DFT results

Rh5ZnAl4 [P4/mmm] by r2SCAN (remark: metallic, and in good metals electrons carry most of the heat) -> B/G 1.82, speed of sound (longitudinal) 6.51 km/s, shear wave velocity 3.67 km/s, average sound speed v_avg 4.08 km/s, Debye characteristic temperature 514 K, amorphous limit of the lattice thermal conductivity 1.4 W m-1 K-1
Sc3AuAl3Sn2 [P-62m] by r2SCAN -> ε″ (interband, 3 eV) 16, ε″ (interband, 5 eV) 9.7